Simulation summary

* vitreous As2Se3, reaction As-As + HF → As-F + H-As of one molecule with one As-As bond, at one 2.57 Å bond picked for a low product, with the attacked As bonded to 2 Se and 1 As, and the leaving As to 2 Se and 1 As at angles of 97° and 98° to the bond: r2SCAN+rVV10 (remark: a learned potential made the glass) ΔZPE of the pre-reaction complex (vs. free molecule + bare glass) 0.04 eV, zero-point contribution to the energy of reaction (referenced to the isolated molecule and pristine glass) 0.00 eV
* β-Si3N4(10-10) slab terminated by 4.5 NH2 and 4.5 NH per square nanometer of surface, Br atom (no bond to the surface; accepting 3 H bonds from N) of reacted HBr (split into Br (with no bond to the surface) and H (on N)), adsorption density 0.76 nm⁻²: r2SCAN ΔSCF on r2SCAN+rVV10 geometries (remark: its lab check passed, but had no case like this; other products may be lower) BE(Br 3d5/2) relative to E_vac of the surface prior to adsorption (single-line experimental calibration) 71.92 eV
* amorphous indium zinc oxide with an atomic In:Zn ratio of 2:1, O atom (bonded to 2 In and 2 Zn; 3.24 Å from the defect) at an O vacancy (charge 0; the missing O was bonded to 3 In; nearest metals In at 1.9 Å, In at 2.0 Å, In at 2.5 Å, Zn at 3.0 Å and Zn at 3.1 Å): r2SCAN (remark: such values missed their lab check; a learned potential made the glass) ¹⁷O quadrupole coupling C_Q (eQV_zz/h) -2.74 MHz, electric field gradient asymmetry parameter 0.57
* α-cristobalite SiO2(101) with 4.9 single silanols per nm², O atom (in C8H23OSb2Si2; bonded to C and Sb; accepting an H bond from O) of the adsorbed product of the step O-Sb(OEt)2* + Sb(SiMe3)3 → O-Sb(OEt)(Sb(SiMe3)2)* + SiMe3(OEt) (earlier: Sb(OEt)3 binds at O-H and loses OEt as EtOH), coverage 0.61 per nm²: r2SCAN ΔSCF on r2SCAN+rVV10 geometries (remark: its lab check passed, but had no case like this; the product may have lower forms) O 1s CLS in the initial-state approximation, relative to the substrate peak 0.15 eV
* amorphous indium gallium oxide with an atomic In:Ga ratio of 1:5, O atom (bonded to 1 In and 2 Ga; to 1 In and 3 Ga without the defect; 3.24 Å from the defect) at an O vacancy holding two H (charge 0; as two H on metals; the missing O was bonded to 3 Ga; nearest metals Ga at 2.0 Å, Ga at 2.1 Å, Ga at 2.5 Å, Ga at 3.4 Å and In at 3.5 Å): r2SCAN (remark: not checked against measurements; a learned potential made the glass; with the core hole its sign may differ) initial-state O 1s core-level shift (CLS) from the mean O binding energy in the defect-free film 0.15 eV, initial-state chemical shift of the O 1s XPS binding energy from the same atom's defect-free value -0.38 eV
* Si2N2O [Cmc21], Cr on Si's site, charge -2, spin 2, about C1 symmetry, nucleus: Si with 1 O at 1.58 Å and 3 N at 1.74 to 1.75 Å, 2.98 Å from the atom with the most spin: HSE06 (remark: the isotropic part lacks core polarization) smallest-magnitude principal value of the ²⁹Si hyperfine tensor -3.36 MHz, intermediate-magnitude principal value of the ²⁹Si hyperfine tensor -3.92 MHz, ²⁹Si principal hyperfine coupling constant of largest magnitude -5.23 MHz
* titanium(III) nitride (TiN) [Fm-3m, no. 225], Rh impurity, Δμi ≤ 0 and vacancy E_f ≥ 0 as the only bounds on the rich limits, no limits from other compounds: RPBE on r2SCAN geometries (remark: the same calculation in r2SCAN missed its lab check) equilibrium activation energy for diffusion by the Ti vacancy mechanism, relative to its most stable site (Ti-rich limit) 4.64 eV, activation energy for N-vacancy-mediated diffusion at equilibrium under Ti-rich conditions, referenced to the most stable site 2.94 eV, activation energy for Ti-vacancy-mediated diffusion at equilibrium under N-rich conditions, referenced to the most stable site 2.26 eV, equilibrium activation energy for diffusion by the N vacancy mechanism, relative to its most stable site (N-rich limit) 7.62 eV
* PH* → H* + P* on Al-terminated NiAl(100): harmonic transition-state theory on RPBE//rev-vdW-DF2 log10(kf/s⁻¹) at 200 °C 5.4, log10(kf/s⁻¹) at 300 °C 6.7, log10(kf/s⁻¹) at 400 °C 7.6, log₁₀(k_−1/s⁻¹), reverse step, per site with θ = 1 for each reacting adsorbate, T = 300 °C 1.1
* H2 on Al-terminated Al3Ti(110) with 8.6 preadsorbed CH3 per nm², slab area 1.4 × 10⁻¹⁴ cm² per cell: RPBE//rev-vdW-DF2 (remark: the same calculation in rev-vdW-DF2 missed its lab check on clean surfaces; the layer has a lower arrangement that the search missed; the layer is metastable) ΔE_ads (negative for stable adsorption) 0.01 eV, E_ads − E_ads(clean surface), positive if weaker 0.00 eV
* ordered Hf0.5Zr0.5O2 [Pc, no. 7], complex of Si on the Hf site and Si on the Hf site (Si_Hf–Si_Hf), polar orthorhombic phase, Hf and Zr in alternate (001) planes, charge +1, spin 1/2, about C1 symmetry, nucleus: Si with 4 O at 1.64 to 1.67 Å, part of the defect, 2.88 Å from the atom with the most spin: DD-PBE0 on HSE06 geometries (remark: a lower, rearranged state exists) integrated spin magnetization in the atom's Voronoi volume -0.003 electrons
* GaN(10-10), with one NH2 on each top Ga and one H on each top N, band of the Ga-N stretch of NH2 bonded to Ga (2 modes per cell) at the reacting site before the step N-H* + SiMe3(NMe2) → N-SiMe3* + HNMe2, 1.0 nm² cell: PBEsol intensity-weighted average harmonic wavenumber 579 cm-1
* clean Rh(111) surface, band of the scissor of CH2 bonded to C and two Rh (mixed with the antisymmetric deformation of CH3 bonded to C; one mode per cell) at the reacting site before the step Et* + H* → C2H6 (earlier: C2H6 dissociates at a bond to H), computational cell 1.0 nm² in area: PBEsol (remark: not checked against measurements) IR intensity per cell from the dynamic dipole normal to the surface 0.1 km/mol
* transition state for H diffusion into Si/Ti-terminated TiSi(210), axes b < c < a, 1.0 H atoms/nm², between its most stable site on the surface and that up to 2.15 Å deep: rev-vdW-DF2 H height above the topmost atoms of the clean surface -0.59 angstrom, minimum H–Si interatomic distance 1.68 angstrom, minimum H–Ti interatomic distance 1.79 angstrom, H Bader charge -0.72 e
* interstitial H near the interface of SiO2 on Si(110), 1.3 Å into the amorphous SiO2 from interface 1, bonded to 2 Si at charge +1, bonded to 1 Si at charge -1: TASK (remark: one site in one model; its rebonding leaves an atom further out short of a bond; its depth differs with its charge; the same calculation in HSE06 missed its lab check) effective Hubbard correlation energy U of the defect at charge 0 -0.15 eV
* α-aluminum(III) oxide [R-3c, no. 167], complex of C on the O site and Mg on the Al site (C_O–Mg_Al), q = -1, S = 1, approximate C1 symmetry: HSE06 net unpaired spin on all aluminum atoms combined 0.14 electrons, net unpaired spin on all carbon atoms combined 1.48 electrons, net unpaired spin on all magnesium atoms combined 0.06 electrons, net unpaired spin on all oxygen atoms combined 0.33 electrons
* near-interfacial V_O center in the SiO2 (amorphous)/β-Ga2O3(-201) stack, site in the amorphous SiO2 film, 5.8 Å off interface 2, CN = 2 (Si): HSE06 (remark: one site in one model; a metastable level; not converged with the cell's size; this method missed its lab check) E(+2/+1) − EV(β-Ga2O3) 3.54 eV, transition level below conduction band of β-Ga2O3 (+2/+1) 0.65 eV, Et − Ev (+2/+1), a-SiO2 4.07 eV, E_CBM(a-SiO2) − ε(+2/+1) 3.40 eV, E(+1/0) − EV(β-Ga2O3) 1.80 eV, transition level below conduction band of β-Ga2O3 (+1/0) 2.39 eV
* OH/Si(111) at 1 ML coverage (one OH atop each surface Si), band of the O-H stretch of OH bonded to Si (3 modes per cell) at the reacting site after the step O-H* + SiMe3(NMe2) → O-SiMe3* + HNMe2, computational cell 1.2 nm² in area: rev-vdW-DF2 (remark: not checked against measurements; an idealized termination; the product may have lower forms) IR intensity per cell from the dynamic dipole normal to the surface 32 km/mol
* product-side complex of the gas-phase protolysis WF6 + CH3C(O)OH = W(CH3C(O)O)F5 + HF, calculated as a singlet: ωB97X-D3(BJ) r(W–F) of the scissile bond 4.74 angstrom, Mayer bond order of the reaction's scissile W–F bond 0.00, r(H–O) of the scissile bond 1.81 angstrom, Mayer bond order of the reaction's scissile H–O bond 0.04, separation of the tungsten and oxygen atoms between which the reaction forms a bond 2.15 angstrom, W-O MBO (bond formed on reaction) 1.18
* monoclinic hafnium(IV) oxide [P21/c, no. 14], complex of Si on the Hf site and Si on the Hf site (Si_Hf–Si_Hf), total magnetic moment 1 μB for q = +1 and 0 μB for q = 0: HISS (remark: such values missed their lab check) vertical emission energy for radiative electron capture at charge state +1 3.20 eV
* gaseous SnMe3Cl, name: chlorotrimethyltin: binary-encounter-Bethe (BEB) theory on Hartree-Fock orbitals with an ωB97M-V threshold (remark: this method missed its lab check) peak electron-impact total ionization cross section (TICS) 16.0 Å²
* hafnon (hafnium(IV) silicate), oxygen divacancy (Vac_O–Vac_O), net charge +2 e: r2SCAN (remark: such values missed their lab check, which had only other elements; the frozen core may make Hf's shifts 10 to 20% too large) initial-state ΔBE(Hf 4f) vs. defect-free crystal (single atom at r = 2.1 Å from defect center) 0.82 eV, Hf 4f core-electron binding energy shift ΔCEBE referenced to defect-free bulk (initial-state model, mean of 2 atoms at a distance of 3.5 Å from the defect centre) 0.83 eV
* perovskite-type CaTiO3 in which neodymium replaces 3 of the calcium atoms and aluminum replaces 3 of the titanium atoms in 8 formula units, single stress-free SQS, space group P1, pseudocubic axes a ≤ b ≤ c, single-domain response at 0 K and constant strain: PBEsol (remark: the same calculation in r2SCAN+rVV10 missed its lab check; the perovskite cell's tilts and polarity may come from its cation order; the cell is polar, so this may be a frozen ferroelectric's response; r2SCAN+rVV10 overestimates undoped CaTiO3's permittivity) εr along a between E = −1 and +1 MV/cm 65.5, P_ind at 1 MV/cm along the less polarizable of +a and −a 5.66 μC/cm², energy stored per unit volume at 1 MV/cm along a, in the less easily polarised sense 2.72 J/cm³, change in a-axis polarization from 0 to 1 MV/cm for the field polarity with the larger response 5.75 μC/cm², capacitive energy density at an a-axis electric field of 1 MV/cm with the softer polarity 2.73 J/cm³
* rock salt AlN with Ga on 8.33% of the cation sites and Gd on 8.33% of the cation sites, stress-free, one quasi-random Al40Ga4Gd4N48 cell: HSE06 on r2SCAN+rVV10 geometries (remark: the same calculation in r2SCAN+rVV10 missed its lab check) energy relative to the wurtzite phase 421.6 meV per formula unit
* SiCl2OCH3 adsorbed on the Si-terminated HfSi(210) surface (b < c < a): optB88-vdW//rev-vdW-DF2 (remark: the same calculation in rev-vdW-DF2 missed its lab check) formation energy referenced to gas-phase CH4, H2O, SiH4, HCl and H2 -3.52 eV